DFT results

Formula  Symmetry  Case  Method  Result
body-centered cubic barium metal  -  -  PBE  electronic density of states near the Fermi level (within about 0.2 eV) 1.235 states/eV per atom; average Fermi velocity 4.015 10⁵ m/s
Sn3Pb3Si2  Pmm2, #25  under 0.5 GPa  LDA  electronic density of states near the Fermi level (within about 0.2 eV) 0.187 states/eV per atom
IrCu2In  R3m, #160  under 2.5 GPa  r2SCAN  electronic density of states near the Fermi level (within about 0.2 eV) 0.465 states/eV per atom
TaNbC2  R-3m, #166  -  PBE  electronic density of states near the Fermi level (within about 0.2 eV) 0.341 states/eV per atom; average Fermi velocity 7.489 10⁵ m/s